DFT results

| crystal | space group | method | energy of mixing ΔE<sub>mix</sub> (reference states: Na<sub>5</sub>AuCl<sub>4</sub> and Na<sub>5</sub>AuBr<sub>4</sub>, both in space group C2/m) [meV per atom] |
|---|---|---|---|
| AuNa<sub>5</sub>Br<sub>3</sub>Cl | No. 8 | HSE06 | 2.539 |